DFT results

At the PBEsol on r2SCAN+rVV10 geometries level, TiO$_{2}$ (anatase, 8 f.u. cell, 1 Si in place of Ti) ((101) film at -2% biaxial strain, space group Cm, the ideal anatase cell's axes) (remark: this method missed its lab check) shows an optical permittivity along a of 6.26, an optical permittivity along b of 6.48 and an optical permittivity along c of 5.97.
At the DFT (PBEsol) level, anatase TiO2 with 1 La for Ti and 1 F for O in 16 formula units (lowest arrangement found, stress-free, space group Pm, the ideal anatase cell's axes a ≤ b) (remark: the same calculation in PBEsol on the r2SCAN+rVV10 structure missed its lab check) shows an optical permittivity along a of 6.42, an optical permittivity along b of 6.20 and an optical permittivity along c of 5.85.
According to DFT (PBEsol), perovskite-phase CaTiO$_{3}$ with 1 gallium and 1 niobium co-substituted for titanium in every 8 formula units (zero-stress geometry in P1, lowest-energy atomic arrangement found, axes chosen so that a$_{pc}$ ≤ b$_{pc}$ ≤ c$_{pc}$) (remark: the same calculation in PBEsol on the r2SCAN+rVV10 structure missed its lab check) has an optical permittivity along a of 5.83, an optical permittivity along b of 5.87 and an optical permittivity along c of 5.81.
At the DFT (PBEsol) level, perovskite SrHfO3 ((001) film at -3% biaxial strain, space group I4/mcm, pseudocubic axes a ≤ b) (remark: the same calculation in PBEsol on the r2SCAN+rVV10 structure missed its lab check; its symmetry isn't settled) shows an optical permittivity along a of 4.43, an optical permittivity along b of 4.43 and an optical permittivity along c of 4.57.
According to DFT (LDA), anatase TiO$_{2}$:Sr,H (1 Sr replacing Ti, 2 interstitial H, 8-formula-unit cell) (space group P2, fully optimized lattice, most stable atomic arrangement found, axes referred to ideal anatase with a ≤ b) (remark: the same calculation in PBEsol on the r2SCAN+rVV10 structure missed its lab check) has an optical permittivity along a of 5.92, an optical permittivity along b of 5.92 and an optical permittivity along c of 5.39.
At the PBEsol on r2SCAN+rVV10 geometries level, the Ruddlesden-Popper form of Ca$_{3}$Hf$_{2}$O$_{7}$ (zero-stress Cmc2_1 structure, axes as in the ideal tetragonal RP cell, a ≤ b) (remark: this method missed its lab check) shows an optical permittivity along a of 4.22, an optical permittivity along b of 4.22 and an optical permittivity along c of 4.14.
At the DFT (PBEsol) level, rutile TiO2 with 2 In for Ti and 2 interstitial Li in 8 formula units (lowest arrangement found, stress-free, space group C2, the ideal rutile cell's axes a ≤ b) (remark: the same calculation in PBEsol on the r2SCAN+rVV10 structure missed its lab check) shows an optical permittivity along a of 5.53, an optical permittivity along b of 5.62 and an optical permittivity along c of 6.53.
According to PBEsol on r2SCAN+rVV10 geometries, Ruddlesden-Popper Sr2TiO4 with 2 Sn for Ti in 4 formula units (lowest arrangement found, stress-free, space group Cmmm, the ideal Ruddlesden-Popper cell's axes a ≤ b) (remark: this method missed its lab check; its symmetry isn't settled) has an optical permittivity along a of 4.38, an optical permittivity along b of 4.38 and an optical permittivity along c of 4.42.
According to DFT (LDA), rutile TiO2 with 2 Al for Ti and 1 O vacancy in 8 formula units (lowest arrangement found, (001) film at -2% biaxial strain, space group Cm, the ideal rutile cell's axes a ≤ b) (remark: the same calculation in PBEsol on the r2SCAN+rVV10 structure missed its lab check) has an optical permittivity along a of 5.77, an optical permittivity along b of 5.77 and an optical permittivity along c of 6.57.
According to DFT (PBEsol), anatase TiO2 with 1 Ga for Ti and 1 interstitial H in 8 formula units (lowest arrangement found, stress-free, space group P1, the ideal anatase cell's axes a ≤ b) (remark: the same calculation in PBEsol on the r2SCAN+rVV10 structure missed its lab check) has an optical permittivity along a of 6.51, an optical permittivity along b of 6.26 and an optical permittivity along c of 5.77.
At the DFT (PBEsol) level, perovskite-type SrTiO$_{3}$ in which calcium replaces 4 of the strontium atoms in 8 formula units (single SQS, (001) film under -1% biaxial strain, space group Pm, pseudocubic axes a ≤ b) (remark: the same calculation in PBEsol on the r2SCAN+rVV10 structure missed its lab check; for one orientation of the dopants) shows an optical permittivity along a of 6.18, an optical permittivity along b of 6.23 and an optical permittivity along c of 5.76.
According to PBEsol on r2SCAN+rVV10 geometries, perovskite SrTiO3 ((001) film at -1% biaxial strain, space group I4cm, pseudocubic axes a ≤ b) (remark: this method missed its lab check) has an optical permittivity along a of 6.28, an optical permittivity along b of 6.28 and an optical permittivity along c of 6.02.
At the DFT (PBEsol) level, rutile-type TiO$_{2}$ with 4 substitutional Ta and 1 vacancy, both on the Ti sublattice, per 16 formula units (most stable configuration found, cell and ions fully relaxed, C2 symmetry, ideal rutile axes (a ≤ b)) (remark: the same calculation in PBEsol on the r2SCAN+rVV10 structure missed its lab check; the rutile cell can't hold a distortion that may lower it) shows an optical permittivity along a of 6.59, an optical permittivity along b of 6.59 and an optical permittivity along c of 7.54.
According to DFT (PBEsol), La-doped rutile TiO$_{2}$ with 1 La replacing Ti and 1 interstitial H per 16 formula units (most stable configuration found, cell and ions fully relaxed, P1 symmetry, ideal rutile axes (a ≤ b)) (remark: the same calculation in PBEsol on the r2SCAN+rVV10 structure missed its lab check; the rutile cell is partly reconstructed; the rutile cell can't hold a distortion that may lower it) has an optical permittivity along a of 6.76, an optical permittivity along b of 6.75 and an optical permittivity along c of 7.86.
At the DFT (PBEsol) level, Ga-doped rutile TiO$_{2}$ with 2 Ga replacing Ti and 1 O vacancy per 8 formula units ((101) film strained to lattice-match MoO$_{2}$, minimum-energy configuration among those sampled, P1 space group, ideal rutile coordinate system) (remark: the same calculation in PBEsol on the r2SCAN+rVV10 structure missed its lab check; for one orientation of the dopants) shows an optical permittivity along a of 5.38, an optical permittivity along b of 5.84 and an optical permittivity along c of 6.70.
At the PBEsol on r2SCAN+rVV10 geometries level, perovskite CaTiO3 (stress-free, space group Pnma, pseudocubic axes a ≤ b ≤ c) (remark: this method missed its lab check) shows an optical permittivity along a of 6.29, an optical permittivity along b of 6.32 and an optical permittivity along c of 6.32.
According to DFT (LDA), the Ruddlesden-Popper form of Sr$_{4}$Ti$_{3}$O$_{10}$ ((001) film at +2% biaxial strain, space group Aea2, the ideal Ruddlesden-Popper cell's axes a ≤ b) (remark: the same calculation in PBEsol on the r2SCAN+rVV10 structure missed its lab check) has an optical permittivity along a of 5.50, an optical permittivity along b of 5.50 and an optical permittivity along c of 5.49.
According to DFT (PBEsol), perovskite-type SrTiO$_{3}$ in which barium replaces 3 of the strontium atoms in 4 formula units (lowest arrangement found, (110) film at +2% biaxial strain, space group Pm, pseudocubic axes a ≤ b) (remark: the same calculation in PBEsol on the r2SCAN+rVV10 structure missed its lab check; for one orientation of the dopants) has an optical permittivity along a of 5.83, an optical permittivity along b of 5.83 and an optical permittivity along c of 5.61.
According to DFT (PBEsol), MgO (halite structure) (fully strained (001)-oriented film on VN, I4/mmm symmetry, pseudocubic axes a ≤ b) (remark: the same calculation in PBEsol on the r2SCAN+rVV10 structure missed its lab check) has an optical permittivity along a of 3.08, an optical permittivity along b of 3.08 and an optical permittivity along c of 3.21.
According to DFT (LDA), N/F co-substituted rutile TiO$_{2}$ (1 N and 1 F per 8 f.u., each replacing one O) (space group Cm, lowest-energy configuration sampled, fully relaxed at zero pressure, a ≤ b in the parent rutile frame) (remark: the same calculation in PBEsol on the r2SCAN+rVV10 structure missed its lab check) has an optical permittivity along a of 7.22, an optical permittivity along b of 7.22 and an optical permittivity along c of 8.32.
According to DFT (LDA), rutile TiO2 with 2 Al for Ti and 1 O vacancy in 16 formula units (lowest arrangement found, (101) film at +2% biaxial strain, space group P1, the ideal rutile cell's axes) (remark: the same calculation in PBEsol on the r2SCAN+rVV10 structure missed its lab check; the rutile cell can't hold a distortion that may lower it; for one orientation of the dopants) has an optical permittivity along a of 6.09, an optical permittivity along b of 6.14 and an optical permittivity along c of 7.61.
According to DFT (PBEsol), a (111) superlattice composed of the perovskites SrTiO$_{3}$ and SrHfO$_{3}$ (2 and 2 cation planes in turn, stress-free, space group Pc, pseudocubic axes a ≤ b ≤ c) (remark: the same calculation in PBEsol on the r2SCAN+rVV10 structure missed its lab check) has an optical permittivity along a of 5.25, an optical permittivity along b of 5.27 and an optical permittivity along c of 5.27.
At the PBEsol on r2SCAN+rVV10 geometries level, layered perovskite Sr$_{3}$Ti$_{2}$O$_{7}$ (Ruddlesden-Popper) with 1 La in place of Sr and 1 Sc in place of Ti for every 2 formula units (lowest arrangement found, stress-free, space group P1, the ideal Ruddlesden-Popper cell's axes a ≤ b) (remark: this method missed its lab check) shows an optical permittivity along a of 5.18, an optical permittivity along b of 5.18 and an optical permittivity along c of 4.97.
According to DFT (PBEsol), Ga-doped rutile TiO$_{2}$ with 1 Ga replacing Ti and 1 interstitial Li per 8 formula units (lowest-energy configuration found, zero stress, space group P-1, axes of the ideal rutile cell with a ≤ b) (remark: the same calculation in PBEsol on the r2SCAN+rVV10 structure missed its lab check) has an optical permittivity along a of 6.32, an optical permittivity along b of 6.59 and an optical permittivity along c of 7.73.